Computed values

According to r2SCAN+rVV10, atomic Cl adsorbed on α-cristobalite SiO2(101) with 4.9 F per nm² (adsorbate loading of 0.61 per nm²) has a shortest nonbonded distance from Cl of the adsorbed species to O of the substrate surface of 2.79 Å.